DFT results

exit-channel complex of the protolysis Rh(NH$_2$)F$_5$(g) + NH$_3$(g) → Rh(NH$_2$)$_2$F$_4$(g) + HF(g), spin doublet; ωB97M-V//ωB97X-D3(BJ) (remark: not checked against measurements; spin-contaminated); enthalpy at 298 K relative to the separated reactants: -196.7 kJ/mol
c-indium(III) oxide, complex of a substitutional aluminum impurity at the indium site and a substitutional molybdenum impurity at the indium site ($\mathrm{Al_{In}}$–$\mathrm{Mo_{In}}$), charge +3, C1 symmetry, local vibrational mode: the 2nd highest of 3 found about its light atoms, mostly of atoms other than the defect's Al, in a phonon gap; PBEsol at r²SCAN's lattice (remark: its lab check passed, but had no case like this; the structure may be metastable in r2SCAN; further local modes may be missing); harmonic wavenumber: 271 cm-1